Simulation summary

With HSE06 on r2SCAN geometries, we obtain for a Zn atom (bonded to 4 O; to 5 O without the defect; 2.75 Å from the defect) at an O vacancy holding one H (charge +1; as H on metal; the missing O was bonded to 2 In, 1 Ga and 1 Zn; nearest metals Ga at 2.0 Å, In at 2.0 Å, In at 2.5 Å, Zn at 2.8 Å and Zn at 3.5 Å) in low-density a-InGaZnO4 (ρ = 4.75 g/cm³) (remark: such values missed their lab check; a learned potential made the glass) a zinc-67 quadrupolar coupling C_Q of -46.8 MHz. Calculations on a Zn atom (neighbours O at 1.97, 2.03, 2.03 and 2.09 Å; nearest metal In at 2.90 Å; 2.15 Å from the defect) at an O vacancy (charge +2; the missing O was bonded to 1 Ga and 3 Zn; nearest metals Ga at 2.1 Å, Zn at 2.2 Å, Zn at 2.3 Å, Zn at 2.7 Å and Zn at 3.2 Å) in amorphous In-Ga-Zn oxide (In:Ga:Zn = 2:1:2) with r²SCAN (remark: such values missed their lab check; a learned potential made the glass; includes a lasting rearrangement of the glass) yield a zinc-67 quadrupolar coupling C_Q of -17.6 MHz and an asymmetry parameter of the nuclear quadrupole interaction of 0.81. Calculations on a Zn atom (bonded to 4 O; to 5 O without the defect; 2.27 Å from the defect) at an O vacancy holding two H (charge +2; as one H on metal and a hydroxyl; the missing O was bonded to 1 In and 3 Zn; nearest metals In at 2.0 Å, Zn at 2.1 Å, Zn at 2.3 Å, Zn at 2.8 Å and Zn at 3.1 Å) in a-In–Ga–Zn–O with cation ratio In:Ga:Zn = 3:1:1 with HSE06 on r2SCAN geometries (remark: such values missed their lab check; a learned potential made the glass) yield a zinc-67 quadrupolar coupling C_Q of 28.2 MHz. With LAK on r2SCAN geometries, we obtain for a Zn atom (bonded to 5 O; 3.73 Å from the defect) at an O vacancy (charge +2; the missing O was bonded to 3 In and 1 Zn; nearest metals Zn at 2.1 Å, In at 2.4 Å, In at 2.6 Å, In at 2.7 Å and Zn at 2.8 Å) in a-InZnO (In:Zn = 1:1) (remark: such values missed their lab check; a learned potential made the glass) a zinc-67 quadrupolar coupling C_Q of 20.8 MHz. Calculations on a Zn atom (bonded to 5 O at 2.00 to 2.16 Å) in a-In–Ga–Zn–O with cation ratio In:Ga:Zn = 2:1:3 (defect-free quenched configuration #2) with LAK on r2SCAN geometries (remark: such values missed their lab check; a learned potential made the glass) yield a zinc-67 quadrupolar coupling C_Q of 18.9 MHz. Calculations on a Zn atom (bonded to 4 O; 2.79 Å from the defect) at interstitial H (charge -1; as a hydroxyl; nearest metals Zn at 2.5 Å, Zn at 2.5 Å, Zn at 2.6 Å, Zn at 2.8 Å and Zn at 3.0 Å) in a-In–Ga–Zn–O with cation ratio In:Ga:Zn = 1:3:6 with r²SCAN (remark: such values missed their lab check; a learned potential made the glass; it may ionize in a larger cell; metals trap two of the electrons, and in HSE06 such forms are almost never as stable as charge +1) yield a zinc-67 quadrupolar coupling C_Q of 33.7 MHz and an asymmetry parameter of the nuclear quadrupole interaction of 0.26. With LAK on r2SCAN geometries, we obtain for a Zn atom (bonded to 4 O at 1.92 to 2.02 Å) in a-In–Ga–Zn–O with cation ratio In:Ga:Zn = 1:1:2 (defect-free quenched configuration #4) (remark: such values missed their lab check; a learned potential made the glass) a zinc-67 quadrupolar coupling C_Q of 22.9 MHz. Calculations on a Zn atom (bonded to 3 O; to 4 O without the defect; 2.38 Å from the defect) at an O vacancy holding two H (charge +2; as one H on metal and a hydroxyl; the missing O was bonded to 1 In and 3 Zn; nearest metals Zn at 1.9 Å, Zn at 2.0 Å, Zn at 2.4 Å, In at 2.6 Å and Ga at 3.1 Å) in a-In–Ga–Zn–O with cation ratio In:Ga:Zn = 1:1:4 with HSE06 on r2SCAN geometries (remark: such values missed their lab check; a learned potential made the glass) yield a zinc-67 quadrupolar coupling C_Q of 47.8 MHz. With r²SCAN, we obtain for a Zn atom (bonded to 4 O; 3.72 Å from the defect) at interstitial H (charge -1; as a hydroxyl; nearest metals Zn at 2.4 Å, Zn at 2.4 Å, Zn at 2.6 Å, Zn at 2.6 Å and Zn at 2.7 Å) in a-GaZnO (Ga:Zn = 1:5) (remark: such values missed their lab check; a learned potential made the glass; metals trap two of the electrons, and in HSE06 such forms are almost never as stable as charge +1; includes a lasting rearrangement of the glass) a zinc-67 quadrupolar coupling C_Q of -12.9 MHz and an asymmetry parameter of the nuclear quadrupole interaction of 0.61. With r²SCAN, we obtain for a Zn atom (bonded to 4 O at 1.89 to 2.06 Å) in a-In–Ga–Zn–O with cation ratio In:Ga:Zn = 3:1:2 (defect-free quenched configuration #1) (remark: such values missed their lab check; a learned potential made the glass) a zinc-67 quadrupolar coupling C_Q of -13.6 MHz and an asymmetry parameter of the nuclear quadrupole interaction of 0.76. With r²SCAN, we obtain for a Zn atom (bonded to 4 O; 3.89 Å from the defect) at an O vacancy (charge +2; the missing O was bonded to 4 Zn; nearest metals Zn at 2.0 Å, Zn at 2.4 Å, Zn at 2.4 Å, Zn at 2.5 Å and Zn at 3.2 Å) in amorphous In-Zn oxide (In:Zn = 1:5) (remark: such values missed their lab check; a learned potential made the glass; includes a lasting rearrangement of the glass) a zinc-67 quadrupolar coupling C_Q of -20.5 MHz and an asymmetry parameter of the nuclear quadrupole interaction of 0.89. Calculations on a Zn atom (bonded to 4 O; 3.89 Å from the defect) at an O vacancy (charge 0; the missing O was bonded to 1 In and 3 Zn; nearest metals Zn at 1.7 Å, Zn at 1.9 Å, In at 2.2 Å, Zn at 2.4 Å and Zn at 3.1 Å) in a-InZnO (In:Zn = 1:3) with r²SCAN (remark: such values missed their lab check; a learned potential made the glass; it may ionize in a larger cell; the sign means little, as η is near 1) yield a zinc-67 quadrupolar coupling C_Q of -16.0 MHz and an asymmetry parameter of the nuclear quadrupole interaction of 1. With HSE06 on r2SCAN geometries, we obtain for a Zn atom (bonded to 4 O at 1.94 to 2.07 Å) in a-In–Ga–Zn–O with cation ratio In:Ga:Zn = 2:1:1 (defect-free quenched configuration #5) (remark: such values missed their lab check; a learned potential made the glass) a zinc-67 quadrupolar coupling C_Q of 18.9 MHz. With r²SCAN, we obtain for a Zn atom (bonded to 5 O; to 4 O without the defect; 1.64 Å from the defect) at an O vacancy (charge +2; the missing O was bonded to 2 Ga and 1 Zn; nearest metals Zn at 1.6 Å, Ga at 2.4 Å, Ga at 2.7 Å, Zn at 3.5 Å and Ga at 3.5 Å) in a-In–Ga–Zn–O with cation ratio In:Ga:Zn = 2:3:1 (remark: such values missed their lab check; a learned potential made the glass; the sign means little, as η is near 1) a zinc-67 quadrupolar coupling C_Q of -21.6 MHz and an asymmetry parameter of the nuclear quadrupole interaction of 0.95. With HSE06 on r2SCAN geometries, we obtain for a Zn atom (bonded to 5 O; 3.74 Å from the defect) at an O vacancy holding one H (charge +1; as H on metal; the missing O was bonded to 2 In and 2 Zn; nearest metals Zn at 1.9 Å, In at 2.1 Å, In at 2.3 Å, Zn at 2.9 Å and Zn at 3.5 Å) in a-InZnO (In:Zn = 1:2) (remark: such values missed their lab check; a learned potential made the glass) a zinc-67 quadrupolar coupling C_Q of 20.8 MHz. Calculations on a Zn atom (bonded to 4 O; 3.39 Å from the defect) at an O vacancy holding one H (charge -1; as H on metal; the missing O was bonded to 2 In and 1 Ga; nearest metals In at 1.4 Å, In at 1.8 Å, Ga at 2.3 Å, Zn at 3.4 Å and Zn at 3.4 Å) in a-In–Ga–Zn–O with cation ratio In:Ga:Zn = 1:3:2 with LAK on r2SCAN geometries (remark: such values missed their lab check; a learned potential made the glass; metals trap two of the electrons, and in HSE06 such forms are almost never as stable as charge +1) yield a zinc-67 quadrupolar coupling C_Q of 32.4 MHz. With LAK on r2SCAN geometries, we obtain for a Zn atom (bonded to 4 O; 3.71 Å from the defect) at an O vacancy (charge +2; the missing O was bonded to 2 Ga and 2 Zn; nearest metals Ga at 2.5 Å, Zn at 2.6 Å, Zn at 3.0 Å, Ga at 3.1 Å and Zn at 3.1 Å) in a-GaZnO (Ga:Zn = 1:1) (remark: such values missed their lab check; a learned potential made the glass) a zinc-67 quadrupolar coupling C_Q of -16.5 MHz. Calculations on a Zn atom (neighbours O at 1.88, 1.92, 1.97 and 2.00 Å; nearest metal Ga at 3.00 Å; 2.52 Å from the defect) at interstitial H (charge +1; as a hydroxyl; nearest metals Ga at 2.5 Å, Ga at 2.5 Å, Zn at 2.5 Å, Zn at 2.5 Å and Ga at 2.6 Å) in a-GaZnO (Ga:Zn = 5:1) with HSE06 on r2SCAN geometries (remark: such values missed their lab check; a learned potential made the glass; includes a lasting rearrangement of the glass) yield a zinc-67 quadrupolar coupling C_Q of 18.9 MHz and an asymmetry parameter of the nuclear quadrupole interaction of 0.17.